Relaxed structures from a DFT study of the reaction Ge-H* + Si2Cl6 → Ge-Si(SiCl3)Cl2* + HCl (ligand exchange on a hydrogen-ended surface; SiCl3 = trichlorosilyl) on Ge(111), with one H on each top Ge atom

They can include metastable forms and reference structures, such as a clean host or a free molecule. Learned potentials proposed many of the starting structures, and made any amorphous part.

A slab (Cl6Ge54H18Si2), relaxed in r2SCAN+rVV10 with the first 27 atoms held:
80
Lattice="11.9997 0 0 -5.9999 10.3921 0 0 0 30" pbc="T T F"
H 0 0 6
H 4 0 6
H 8 0 6
H -2 3.464 6
H 2 3.464 6
H 6 3.464 6
H -4 6.928 6
H 0 6.928 6
H 4 6.928 6
Ge 0 0 7.541
Ge 4 0 7.541
Ge 8 0 7.541
Ge -2 3.464 7.541
Ge 2 3.464 7.541
Ge 6 3.464 7.541
Ge -4 6.928 7.541
Ge 0 6.928 7.541
Ge 4 6.928 7.541
Ge 0 2.309 8.358
Ge 4 2.309 8.358
Ge 8 2.309 8.358
Ge -2 5.773 8.358
Ge 2 5.773 8.358
Ge 6 5.773 8.358
Ge -4 9.237 8.358
Ge 0 9.237 8.358
Ge 4 9.237 8.358
Ge 0.003 2.311 10.791
Ge 4.002 2.312 10.79
Ge 8.001 2.31 10.791
Ge -1.998 5.77 10.795
Ge 2.003 5.774 10.797
Ge 6.001 5.774 10.798
Ge -3.999 9.231 10.793
Ge 0.003 9.231 10.793
Ge 4.002 9.235 10.797
Ge 2.006 1.15 11.595
Ge 6.001 1.149 11.594
Ge 10.003 1.155 11.601
Ge 0.005 4.618 11.614
Ge 4.004 4.617 11.619
Ge 8.002 4.618 11.615
Ge -1.996 8.078 11.612
Ge 2.005 8.081 11.625
Ge 6.003 8.081 11.624
Ge 2.008 1.147 14.027
Ge 6.001 1.146 14.025
Ge 10.005 1.16 14.035
Ge 0.007 4.617 14.055
Ge 4.005 4.613 14.063
Ge 8.003 4.616 14.056
Ge -1.995 8.074 14.052
Ge 2.004 8.083 14.072
Ge 6.005 8.083 14.071
Ge 0.006 0.012 14.821
Ge 8.005 0.013 14.819
Ge 2.005 3.446 14.824
Ge 6.008 3.444 14.823
Ge -1.993 3.462 14.833
Ge -3.992 6.923 14.846
Ge 0.004 6.923 14.846
Ge 4.006 6.923 14.846
Ge -1.994 10.387 14.821
H 4.01 0.007 16.364
H 0.015 0.065 16.359
H 8 0.069 16.358
H -1.99 3.45 16.375
H 2.003 3.396 16.362
H 6.014 3.388 16.361
H -3.975 6.921 16.387
H -0.009 6.917 16.387
H 4.009 6.914 16.389
Cl 5.889 5.268 18.536
Cl 2.132 8.548 18.486
Cl 5.888 8.58 18.529
Cl 2.136 5.238 18.598
Si 2.835 6.926 19.493
Si 5.192 6.926 19.487
Cl 5.877 6.929 21.402
Cl 2.161 6.994 21.41

A slab (Cl6Ge54H18Si2), relaxed in r2SCAN+rVV10 with the first 27 atoms held:
80
Lattice="11.9997 0 0 -5.9999 10.3921 0 0 0 30" pbc="T T F"
H 0 0 6
H 4 0 6
H 8 0 6
H -2 3.464 6
H 2 3.464 6
H 6 3.464 6
H -4 6.928 6
H 0 6.928 6
H 4 6.928 6
Ge 0 0 7.541
Ge 4 0 7.541
Ge 8 0 7.541
Ge -2 3.464 7.541
Ge 2 3.464 7.541
Ge 6 3.464 7.541
Ge -4 6.928 7.541
Ge 0 6.928 7.541
Ge 4 6.928 7.541
Ge 0 2.309 8.358
Ge 4 2.309 8.358
Ge 8 2.309 8.358
Ge -2 5.773 8.358
Ge 2 5.773 8.358
Ge 6 5.773 8.358
Ge -4 9.237 8.358
Ge 0 9.237 8.358
Ge 4 9.237 8.358
Ge 0.003 2.307 10.793
Ge 4.003 2.308 10.793
Ge 8.002 2.308 10.793
Ge -1.997 5.771 10.794
Ge 2.003 5.773 10.796
Ge 6.002 5.774 10.796
Ge -4 9.237 10.794
Ge 0.003 9.236 10.793
Ge 4.002 9.234 10.796
Ge 2.005 1.154 11.609
Ge 6.004 1.151 11.61
Ge 10.003 1.152 11.607
Ge 0.004 4.615 11.609
Ge 4.005 4.616 11.612
Ge 8.003 4.616 11.609
Ge -1.997 8.082 11.605
Ge 2.002 8.081 11.617
Ge 6.004 8.082 11.621
Ge 6.006 1.15 14.049
Ge 2.008 1.155 14.048
Ge 10.004 1.153 14.045
Ge 0.006 4.613 14.048
Ge 8.006 4.613 14.048
Ge -1.998 8.08 14.041
Ge 4.008 4.615 14.052
Ge 2.003 8.08 14.06
Ge 6.007 8.082 14.066
Ge 0.007 0.006 14.83
Ge 8.008 -0.001 14.836
Ge -1.993 3.459 14.832
Ge 2.008 3.463 14.836
Ge 6.009 3.457 14.832
Ge -3.988 6.92 14.833
Ge -0.002 6.922 14.826
Ge 4.006 6.922 14.833
Ge -1.994 10.386 14.831
H 0.009 0.038 16.371
H 8.014 0.013 16.378
H 6.018 3.448 16.373
H -1.991 3.456 16.374
H 2.01 3.461 16.378
H -3.96 6.906 16.373
H -0.03 6.909 16.367
H 3.999 6.909 16.371
H -1.993 10.38 16.373
Cl 1.838 7.873 18.449
Cl 6.053 8.22 18.405
Cl 4.874 5.137 18.837
Si 5.071 6.977 19.683
Si 2.967 7.864 20.142
Cl 3.181 9.767 20.825
Cl 6.123 6.824 21.417
Cl 2.055 6.724 21.559

A slab (Cl6Ge54H18Si2), relaxed in r2SCAN+rVV10 with the first 27 atoms held:
80
Lattice="11.9997 0 0 -5.9999 10.3921 0 0 0 30" pbc="T T F"
H 0 0 6
H 4 0 6
H 8 0 6
H -2 3.464 6
H 2 3.464 6
H 6 3.464 6
H -4 6.928 6
H 0 6.928 6
H 4 6.928 6
Ge 0 0 7.541
Ge 4 0 7.541
Ge 8 0 7.541
Ge -2 3.464 7.541
Ge 2 3.464 7.541
Ge 6 3.464 7.541
Ge -4 6.928 7.541
Ge 0 6.928 7.541
Ge 4 6.928 7.541
Ge 0 2.309 8.358
Ge 4 2.309 8.358
Ge 8 2.309 8.358
Ge -2 5.773 8.358
Ge 2 5.773 8.358
Ge 6 5.773 8.358
Ge -4 9.237 8.358
Ge 0 9.237 8.358
Ge 4 9.237 8.358
Ge 0.003 2.308 10.795
Ge 4.002 2.308 10.795
Ge 8.001 2.307 10.793
Ge -1.998 5.771 10.794
Ge 2.002 5.772 10.795
Ge 6.002 5.772 10.794
Ge -3.997 9.236 10.794
Ge 0.004 9.236 10.793
Ge 4.001 9.237 10.792
Ge 2.004 1.152 11.614
Ge 6.003 1.152 11.611
Ge 10.003 1.153 11.611
Ge 0.004 4.616 11.613
Ge 4.004 4.617 11.613
Ge 8.003 4.613 11.609
Ge -1.994 8.081 11.609
Ge 2.005 8.081 11.611
Ge 6.001 8.082 11.607
Ge 8.003 4.611 14.047
Ge -1.991 8.08 14.049
Ge 6.001 8.083 14.044
Ge 6.005 1.149 14.05
Ge 2.005 1.15 14.055
Ge 10.005 1.153 14.051
Ge 0.006 4.615 14.054
Ge 4.006 4.616 14.054
Ge 2.007 8.08 14.051
Ge -1.994 3.461 14.836
Ge 2.007 3.46 14.836
Ge 6.006 3.457 14.834
Ge -3.996 6.924 14.804
Ge 0.01 6.925 14.834
Ge 4.009 6.925 14.835
Ge -5.995 10.388 14.836
Ge -1.993 10.386 14.836
Ge 2.007 10.388 14.833
H 7.997 6.925 16.339
H 6.01 3.448 16.376
H -1.995 3.458 16.378
H 2.009 3.459 16.379
H 0.021 6.928 16.376
H 4.014 6.927 16.378
H -1.987 10.384 16.378
H 2.009 10.387 16.376
H 6.001 10.385 16.378
Cl -2.149 6.182 18.608
Cl 6.551 5.714 18.716
Cl -4.204 8.807 18.696
Si -3.911 6.897 19.336
Si -3.821 6.879 21.661
Cl 8.541 4.984 22.303
Cl -2.325 8.11 22.277
Cl 6.403 7.526 22.413

A slab (Cl6Ge54H18Si2), relaxed in r2SCAN+rVV10 with the first 27 atoms held:
80
Lattice="11.9997 0 0 -5.9999 10.3921 0 0 0 30" pbc="T T F"
H 0 0 6
H 4 0 6
H 8 0 6
H -2 3.464 6
H 2 3.464 6
H 6 3.464 6
H -4 6.928 6
H 0 6.928 6
H 4 6.928 6
Ge 0 0 7.541
Ge 4 0 7.541
Ge 8 0 7.541
Ge -2 3.464 7.541
Ge 2 3.464 7.541
Ge 6 3.464 7.541
Ge -4 6.928 7.541
Ge 0 6.928 7.541
Ge 4 6.928 7.541
Ge 0 2.309 8.358
Ge 4 2.309 8.358
Ge 8 2.309 8.358
Ge -2 5.773 8.358
Ge 2 5.773 8.358
Ge 6 5.773 8.358
Ge -4 9.237 8.358
Ge 0 9.237 8.358
Ge 4 9.237 8.358
Ge 0.002 2.308 10.795
Ge 4.001 2.308 10.795
Ge 8.002 2.306 10.793
Ge -1.998 5.772 10.795
Ge 2.002 5.771 10.795
Ge 6.002 5.772 10.795
Ge -3.998 9.236 10.795
Ge 0.003 9.237 10.793
Ge 4 9.236 10.793
Ge 2.003 1.152 11.613
Ge 6.003 1.152 11.611
Ge 10.003 1.152 11.611
Ge 0.003 4.616 11.613
Ge 4.003 4.616 11.613
Ge 8.003 4.613 11.608
Ge -1.994 8.082 11.608
Ge 2.003 8.08 11.611
Ge 6.001 8.082 11.608
Ge 8.005 4.61 14.047
Ge -1.991 8.082 14.046
Ge 6 8.082 14.046
Ge 2.004 1.151 14.054
Ge 6.005 1.152 14.05
Ge 10.005 1.15 14.051
Ge 0.004 4.616 14.054
Ge 4.005 4.615 14.054
Ge 2.004 8.079 14.051
Ge -1.994 3.458 14.835
Ge 2.006 3.46 14.836
Ge 6.006 3.459 14.836
Ge -3.994 6.924 14.801
Ge 0.006 6.925 14.836
Ge 4.005 6.925 14.834
Ge -5.995 10.387 14.836
Ge -1.993 10.388 14.834
Ge 2.006 10.388 14.833
H -3.993 6.924 16.335
H 2.008 3.459 16.379
H 6.011 3.453 16.378
H 10.006 3.451 16.376
H 0.01 6.928 16.378
H 4.004 6.929 16.376
H -1.984 10.387 16.376
H 2.008 10.387 16.376
H 6.002 10.384 16.378
Cl -2.351 5.893 18.655
Cl 6.316 5.996 18.665
Cl -3.928 8.831 18.679
Si -3.986 6.902 19.329
Si 8.022 6.887 21.656
Cl 7.935 4.965 22.314
Cl -2.27 7.765 22.326
Cl 6.408 7.918 22.34

A slab (Cl5Ge54H17Si2), relaxed in r2SCAN+rVV10 with the first 27 atoms held:
78
Lattice="11.9997 0 0 -5.9999 10.3921 0 0 0 30" pbc="T T F"
H 0 0 6
H 4 0 6
H 8 0 6
H -2 3.464 6
H 2 3.464 6
H 6 3.464 6
H -4 6.928 6
H 0 6.928 6
H 4 6.928 6
Ge 0 0 7.541
Ge 4 0 7.541
Ge 8 0 7.541
Ge -2 3.464 7.541
Ge 2 3.464 7.541
Ge 6 3.464 7.541
Ge -4 6.928 7.541
Ge 0 6.928 7.541
Ge 4 6.928 7.541
Ge 0 2.309 8.358
Ge 4 2.309 8.358
Ge 8 2.309 8.358
Ge -2 5.773 8.358
Ge 2 5.773 8.358
Ge 6 5.773 8.358
Ge -4 9.237 8.358
Ge 0 9.237 8.358
Ge 4 9.237 8.358
Ge 0.006 2.31 10.792
Ge 3.998 2.311 10.794
Ge 7.994 2.308 10.79
Ge -1.998 5.77 10.799
Ge 2.003 5.773 10.789
Ge 6.002 5.775 10.799
Ge -3.992 9.234 10.802
Ge -0.008 9.229 10.793
Ge 4.015 9.24 10.789
Ge 5.997 1.145 11.598
Ge 2.005 1.152 11.618
Ge 9.999 1.159 11.591
Ge 0.007 4.617 11.611
Ge 4.001 4.621 11.612
Ge 8.003 4.616 11.617
Ge -2.002 8.07 11.648
Ge 2.01 8.089 11.574
Ge 6.013 8.081 11.631
Ge 5.993 1.132 14.029
Ge 9.996 1.162 14.019
Ge 0.015 4.617 14.049
Ge 2.015 8.098 13.994
Ge 2.004 1.152 14.06
Ge 4.001 4.624 14.051
Ge 8.001 4.586 14.063
Ge -1.99 8.06 14.112
Ge 6.002 8.091 14.085
Ge -0.013 0.025 14.831
Ge 8.006 0.001 14.811
Ge 5.986 3.434 14.809
Ge -1.979 3.456 14.835
Ge 2.011 3.461 14.839
Ge 0.059 6.926 14.82
Ge 3.989 6.94 14.822
Ge 7.985 6.886 14.89
Ge -2 10.384 14.855
H 5.965 3.39 16.341
H 0.203 6.942 16.347
H 4.027 0.027 16.394
H 11.923 0.096 16.363
H -1.963 3.431 16.374
H 2.012 3.466 16.381
H 3.942 6.979 16.358
H 2.013 10.375 16.352
Si -3.961 6.861 17.297
Cl -2.019 6.555 17.929
Cl -4.568 8.706 17.988
Cl 4.93 5.187 18.435
Cl 7.784 3.477 18.554
Si 6.946 5.333 18.722
Cl 7.262 6.004 20.621

A slab (Cl5Ge54H17Si2), relaxed in r2SCAN+rVV10 with the first 27 atoms held:
78
Lattice="11.9997 0 0 -5.9999 10.3921 0 0 0 30" pbc="T T F"
H 0 0 6
H 4 0 6
H 8 0 6
H -2 3.464 6
H 2 3.464 6
H 6 3.464 6
H -4 6.928 6
H 0 6.928 6
H 4 6.928 6
Ge 0 0 7.541
Ge 4 0 7.541
Ge 8 0 7.541
Ge -2 3.464 7.541
Ge 2 3.464 7.541
Ge 6 3.464 7.541
Ge -4 6.928 7.541
Ge 0 6.928 7.541
Ge 4 6.928 7.541
Ge 0 2.309 8.358
Ge 4 2.309 8.358
Ge 8 2.309 8.358
Ge -2 5.773 8.358
Ge 2 5.773 8.358
Ge 6 5.773 8.358
Ge -4 9.237 8.358
Ge 0 9.237 8.358
Ge 4 9.237 8.358
Ge 0.003 2.309 10.792
Ge 4.002 2.308 10.789
Ge 8.01 2.315 10.79
Ge -1.999 5.777 10.802
Ge 2.002 5.767 10.794
Ge 6.004 5.768 10.799
Ge -4 9.236 10.799
Ge -0.012 9.232 10.795
Ge 3.997 9.225 10.79
Ge 10.005 1.142 11.587
Ge 2.004 1.155 11.609
Ge 6.012 1.155 11.58
Ge 0.002 4.617 11.615
Ge 4.005 4.612 11.614
Ge 8.008 4.622 11.633
Ge -2.01 8.08 11.649
Ge 1.99 8.078 11.599
Ge 6.003 8.078 11.615
Ge 10.005 1.132 14.013
Ge 2.007 1.16 14.046
Ge 6.021 1.155 14.002
Ge 1.975 8.078 14.032
Ge 0.003 4.614 14.056
Ge 4.01 4.608 14.053
Ge 8.014 4.602 14.088
Ge -2.013 8.092 14.113
Ge 5.979 8.087 14.061
Ge 0.008 0.008 14.832
Ge 4.027 0.039 14.823
Ge -1.975 3.42 14.823
Ge 6.01 3.441 14.834
Ge 2.008 3.465 14.837
Ge 3.972 6.922 14.807
Ge 2.005 10.385 14.813
Ge -0.007 6.918 14.858
Ge 7.961 6.919 14.89
H 3.927 6.926 16.339
H -0.003 0.028 16.37
H 8.001 0.004 16.354
H 4.104 0.152 16.35
H 10.072 3.309 16.352
H 6.023 3.384 16.371
H 2.01 3.463 16.379
H 0.03 6.92 16.398
Si 7.953 6.941 17.298
Cl -2.862 5.395 17.976
Cl -3.217 8.713 17.958
Cl 4.924 5.161 18.447
Cl 4.906 8.491 18.532
Si 6.075 6.825 18.718
Cl 6.806 6.778 20.62

A slab (Cl5Ge54H17Si2), relaxed in r2SCAN+rVV10 with the first 27 atoms held:
78
Lattice="11.9997 0 0 -5.9999 10.3921 0 0 0 30" pbc="T T F"
H 0 0 6
H 4 0 6
H 8 0 6
H -2 3.464 6
H 2 3.464 6
H 6 3.464 6
H -4 6.928 6
H 0 6.928 6
H 4 6.928 6
Ge 0 0 7.541
Ge 4 0 7.541
Ge 8 0 7.541
Ge -2 3.464 7.541
Ge 2 3.464 7.541
Ge 6 3.464 7.541
Ge -4 6.928 7.541
Ge 0 6.928 7.541
Ge 4 6.928 7.541
Ge 0 2.309 8.358
Ge 4 2.309 8.358
Ge 8 2.309 8.358
Ge -2 5.773 8.358
Ge 2 5.773 8.358
Ge 6 5.773 8.358
Ge -4 9.237 8.358
Ge 0 9.237 8.358
Ge 4 9.237 8.358
Ge 0.007 2.311 10.792
Ge 4 2.312 10.793
Ge 7.995 2.309 10.79
Ge -1.997 5.772 10.8
Ge 2.004 5.774 10.789
Ge 6.002 5.776 10.799
Ge -3.992 9.236 10.802
Ge -0.008 9.229 10.794
Ge 4.015 9.241 10.789
Ge 5.998 1.145 11.596
Ge 2.006 1.154 11.617
Ge 10 1.161 11.589
Ge 0.008 4.619 11.611
Ge 4.002 4.621 11.612
Ge 8.003 4.618 11.616
Ge -2.002 8.072 11.648
Ge 2.011 8.089 11.576
Ge 6.013 8.083 11.631
Ge 5.996 1.133 14.027
Ge 9.997 1.164 14.016
Ge 0.017 4.62 14.05
Ge 2.017 8.099 13.997
Ge 2.006 1.155 14.058
Ge 4.004 4.625 14.051
Ge 8.003 4.589 14.063
Ge -1.989 8.064 14.112
Ge 6.003 8.094 14.085
Ge -0.012 0.03 14.828
Ge 8.008 0.002 14.811
Ge 5.99 3.434 14.808
Ge -1.977 3.458 14.834
Ge 2.013 3.464 14.84
Ge 0.058 6.929 14.824
Ge 3.991 6.94 14.824
Ge 7.987 6.89 14.89
Ge -1.998 10.389 14.854
H 5.972 3.386 16.34
H 4.03 0.034 16.393
H 11.923 0.107 16.359
H -1.962 3.434 16.372
H 2.015 3.468 16.381
H 0.198 6.943 16.351
H 3.944 6.977 16.36
H 2.016 10.38 16.352
Si 8.027 6.864 17.299
Cl -2.026 6.613 17.941
Cl -4.634 8.69 17.994
Cl 4.946 5.152 18.436
Cl 7.819 3.466 18.536
Si 6.962 5.311 18.717
Cl 7.282 5.976 20.617

A slab (Cl5Ge54H17Si2), relaxed in r2SCAN+rVV10 with the first 27 atoms held:
78
Lattice="11.9997 0 0 -5.9999 10.3921 0 0 0 30" pbc="T T F"
H 0 0 6
H 4 0 6
H 8 0 6
H -2 3.464 6
H 2 3.464 6
H 6 3.464 6
H -4 6.928 6
H 0 6.928 6
H 4 6.928 6
Ge 0 0 7.541
Ge 4 0 7.541
Ge 8 0 7.541
Ge -2 3.464 7.541
Ge 2 3.464 7.541
Ge 6 3.464 7.541
Ge -4 6.928 7.541
Ge 0 6.928 7.541
Ge 4 6.928 7.541
Ge 0 2.309 8.358
Ge 4 2.309 8.358
Ge 8 2.309 8.358
Ge -2 5.773 8.358
Ge 2 5.773 8.358
Ge 6 5.773 8.358
Ge -4 9.237 8.358
Ge 0 9.237 8.358
Ge 4 9.237 8.358
Ge 0.001 2.307 10.789
Ge 3.998 2.31 10.794
Ge 8.003 2.32 10.793
Ge -1.996 5.773 10.799
Ge 2.002 5.768 10.793
Ge 6.006 5.768 10.802
Ge -4 9.235 10.8
Ge -0.002 9.243 10.79
Ge 4.005 9.223 10.789
Ge 9.999 1.142 11.573
Ge 1.999 1.153 11.612
Ge 6.007 1.162 11.597
Ge 0.005 4.614 11.611
Ge 4.004 4.616 11.618
Ge 8.009 4.627 11.647
Ge -1.996 8.081 11.616
Ge 1.996 8.08 11.59
Ge 6.008 8.072 11.63
Ge 9.993 1.133 13.992
Ge 6.016 1.172 14.029
Ge 1.992 8.082 14.019
Ge 1.994 1.15 14.051
Ge 0.008 4.607 14.05
Ge 4.005 4.616 14.06
Ge 8.024 4.62 14.111
Ge -1.971 8.098 14.062
Ge 5.993 8.077 14.084
Ge 4.018 0.026 14.807
Ge 11.982 0.004 14.821
Ge -1.97 3.413 14.82
Ge 2.008 3.456 14.839
Ge 0.017 6.914 14.835
Ge 3.972 6.927 14.831
Ge 2.002 10.386 14.81
Ge 6.006 3.467 14.856
Ge -3.972 6.961 14.887
H 4.046 0.065 16.339
H 10.087 3.277 16.346
H 11.92 0.025 16.357
H 5.989 3.424 16.395
H 2.004 3.453 16.381
H 0.047 6.914 16.374
H 3.879 6.946 16.363
H 2.022 10.39 16.351
Si -3.921 6.923 17.293
Cl -2.665 5.408 17.921
Cl 6.183 6.496 17.982
Cl 1.955 0.064 18.427
Cl -1.136 8.846 18.564
Si -3.163 8.639 18.721
Cl -3.593 8.028 20.617

A slab (Cl5Ge54H17Si2), relaxed in r2SCAN+rVV10 with the first 27 atoms held:
78
Lattice="11.9997 0 0 -5.9999 10.3921 0 0 0 30" pbc="T T F"
H 0 0 6
H 4 0 6
H 8 0 6
H -2 3.464 6
H 2 3.464 6
H 6 3.464 6
H -4 6.928 6
H 0 6.928 6
H 4 6.928 6
Ge 0 0 7.541
Ge 4 0 7.541
Ge 8 0 7.541
Ge -2 3.464 7.541
Ge 2 3.464 7.541
Ge 6 3.464 7.541
Ge -4 6.928 7.541
Ge 0 6.928 7.541
Ge 4 6.928 7.541
Ge 0 2.309 8.358
Ge 4 2.309 8.358
Ge 8 2.309 8.358
Ge -2 5.773 8.358
Ge 2 5.773 8.358
Ge 6 5.773 8.358
Ge -4 9.237 8.358
Ge 0 9.237 8.358
Ge 4 9.237 8.358
Ge 0.002 2.307 10.789
Ge 3.998 2.31 10.794
Ge 8.003 2.321 10.793
Ge -1.996 5.773 10.799
Ge 2.002 5.768 10.793
Ge 6.006 5.768 10.802
Ge -4 9.235 10.799
Ge -0.002 9.243 10.79
Ge 4.005 9.223 10.789
Ge 9.999 1.142 11.574
Ge 1.999 1.153 11.612
Ge 6.007 1.162 11.597
Ge 0.005 4.614 11.612
Ge 4.004 4.616 11.618
Ge 8.009 4.627 11.647
Ge -1.996 8.082 11.615
Ge 1.996 8.081 11.59
Ge 6.008 8.072 11.63
Ge 9.993 1.134 13.993
Ge 6.017 1.172 14.029
Ge 1.993 8.083 14.018
Ge 1.995 1.15 14.052
Ge 0.009 4.607 14.05
Ge 4.005 4.616 14.06
Ge 8.024 4.621 14.111
Ge -1.971 8.098 14.061
Ge 5.993 8.077 14.084
Ge 4.019 0.026 14.807
Ge 11.982 0.004 14.822
Ge -1.97 3.414 14.82
Ge 2.008 3.456 14.84
Ge 0.018 6.915 14.835
Ge 3.971 6.927 14.831
Ge 2.003 10.386 14.811
Ge 6.007 3.467 14.856
Ge -3.971 6.961 14.886
H 4.048 0.063 16.34
H 10.086 3.279 16.347
H 11.921 0.024 16.358
H 5.99 3.425 16.396
H 2.005 3.453 16.382
H 0.048 6.916 16.373
H 3.878 6.947 16.363
H 2.022 10.389 16.352
Si -3.922 6.925 17.293
Cl -2.67 5.409 17.923
Cl 6.181 6.504 17.981
Cl 1.961 0.068 18.426
Cl -1.135 8.843 18.568
Si -3.162 8.641 18.721
Cl -3.598 8.032 20.617
